{"formula": "CaLiSb", "sg": "#189", "case": "carriers: both", "xc": "a calculation of masses (PBEsol's bands fitted to HSE06's, with spin-orbit coupling)", "hole Fermi surface complexity factor (HSE06)": 1, "assured Nv*K* for holes (HSE06)": 1, "minimum vertical separation between the two highest valence bands near the VBM (HSE06) [eV]": 0.00}